First-principles data

Compound & Space group & Case & Theory & Remark & Result \\
\hline
3C-carborundum & F-43m & C vacancy adjacent to Si-site P, 3C polytype, charge 0, spin 1/2, about Cs symmetry, nucleus: Si with 3 C at 1.87 to 1.89 Å, with the most spin & r²SCAN on HSE06 geometries & the isotropic part lacks core polarization & isotropic ²⁹Si hyperfine coupling a -330 MHz; axial ²⁹Si hyperfine coupling b (A∥ = a + 2b) -37.1 MHz \\
Zn substituting for Si near the a-SiO2/a-InGaZnO4 interface & - & interface 2, depth 2.1 Å into a-SiO2, 4 oxygen neighbors & HSE06 & one site in one model; includes a wider rearrangement of the stack; involves a charge at which the stack's own anions bond to each other; not converged with the cell's size; this method missed its lab check & effective correlation energy U (charge 0) 2.71 eV; effective correlation energy U (charge -1) -0.07 eV \\
lone Ag atom adsorbed on Cu(110) with both in-plane lattice constants expanded by 3% & - & - & r²SCAN+rVV10 & - & energy change on exchange with a surface atom 0.128 eV \\
an O vacancy near the interface of amorphous SiO2 on β-Ga2O3(-201) & - & 0.4 Å into the amorphous SiO2 from interface 1, total charge +2, reaction: H in the O vacancy + H on a nearby anion → the vacancy + H2 & HISS + transition-state theory with a kT/h prefactor & one path at one site in one model; an end point may not be fully relaxed; more than one step, with one saddle converged; the products have a lower arrangement; not checked against measurements & log10 of the zero-point-corrected reverse rate per second (at 125 °C) -3.8; log10 of the zero-point-corrected reverse rate per second (at 400 °C) 3.3 \\
Si diffusion along the Σ9 (114)[1-10] symmetric tilt grain boundary in bcc W & - & - & PBEsol & the same calculation in r2SCAN missed its lab check & energy of the substitutional Si above the most stable state of Si there 0.00 eV; energy of the pair of substitutional Si and a vacancy on W sites above the most stable state of Si there 1.79 eV; energy of the Si interstitial or interstitialcy above the most stable state of Si there 0.54 eV \\
cubic BN (boron nitride) & F-43m & B-site Mn, charge +1, spin 1/2, about D2d symmetry, nucleus: B with 4 N at 1.56 to 1.57 Å, 3.62 Å from the atom with the most spin, mean of 2 alike & HSE06 & in a test radical the isotropic part was over 25% off the all-electron value & isotropic ¹¹B hyperfine coupling a 0.35 MHz; axial ¹¹B hyperfine coupling b (A∥ = a + 2b) 0.63 MHz \\
hydroxyl-covered anatase TiO2(001) with a terminal OH density of 4.7 × 10¹⁴ cm⁻² & - & surface Ti atom (bonded to 5 O, and to N of the adsorbate; 1.5 Å below the adsorbate-free surface's top heavy atom) beside intact adsorbed SiMe2(NMe2)2, adsorbed at a surface density of 0.78 × 10¹⁴ per cm² & r²SCAN+rVV10 & the real surface's full reconstruction is left out; at best metastable, as a reacted form is lower & shortest bond length Ti-O 1.82 Å; longest bond length Ti-O 2.05 Å; bond length Ti-N (to the adsorbate) 2.39 Å \\
amorphous gallium-zinc oxide (5:1 Ga:Zn) & - & O atom (neighbours Ga at 1.82 Å (which has 4 O), Ga at 1.84 Å (4 O), Zn at 2.00 Å (4 O)), melt-quench model no. 7, without defects, 1 eV smearing, energy calibration from the experimental ZnO peak position & r²SCAN with a full core hole & not checked against measurements; a learned potential made the glass & peak cross-section of the O K-edge absorption (1st of 2 peaks) 1.27 Mb; peak cross-section of the O K-edge absorption (2nd of 2 peaks) 0.86 Mb \\